Calculated properties

free-standing (100) slab of tetragonal (P42/nmc) ZrO2 with 12 cation layers, indexed on a 3.6 × 3.6 × 5.2 Å cell, bare / r2SCAN+rVV10 (remark: this method missed its lab check) / cation interlayer relaxation Δd_1,2 vs. bulk (counted from the surface inward, top and bottom averaged) -33.4 % / cation interlayer relaxation Δd_2,3 vs. bulk (counted from the surface inward, top and bottom averaged) 33.8 % / cation interlayer relaxation Δd_3,4 vs. bulk (counted from the surface inward, top and bottom averaged) -19.6 % / cation interlayer relaxation Δd_4,5 vs. bulk (counted from the surface inward, top and bottom averaged) 17.2 % / cation interlayer relaxation Δd_5,6 vs. bulk (counted from the surface inward, top and bottom averaged) -11.9 % / cation interlayer relaxation Δd_6,7 vs. bulk (counted from the surface inward, top and bottom averaged) 11.9 %
Pca2_1 HfO2 (001) slab in vacuum (8 cation layers), polar axis c, in-plane lattice relaxed, with areas as cut, bare, faces named by its polarization as cut / r2SCAN+rVV10 (remark: this method missed its lab check; the film left that phase as it relaxed, and what it became depends on the search) / interlayer relaxation between cation layers 1 and 2 relative to the bulk (numbered from the positive polar surface) 3.8 % / interlayer relaxation between cation layers 2 and 3 relative to the bulk (numbered from the positive polar surface) 6.2 % / interlayer relaxation between cation layers 3 and 4 relative to the bulk (numbered from the positive polar surface) 4.0 % / interlayer relaxation between cation layers 4 and 5 relative to the bulk (numbered from the positive polar surface) 5.6 % / interlayer relaxation between cation layers 5 and 6 relative to the bulk (numbered from the positive polar surface) 4.0 % / interlayer relaxation between cation layers 6 and 7 relative to the bulk (numbered from the positive polar surface) 6.2 %
unsupported (100) nanosheet comprising 6 cationic layers of m-Hf0.5Zr0.5O2 (P21/c), Hf and Zr in alternate planes, in-plane lattice relaxed, with areas as cut, bare / r2SCAN+rVV10 (remark: this method missed its lab check) / cation interlayer relaxation Δd_1,2 vs. bulk (counted from the surface inward, top and bottom averaged) -1.9 % / cation interlayer relaxation Δd_2,3 vs. bulk (counted from the surface inward, top and bottom averaged) 0.4 % / cation interlayer relaxation Δd_3,4 vs. bulk (counted from the surface inward, top and bottom averaged) -0.1 %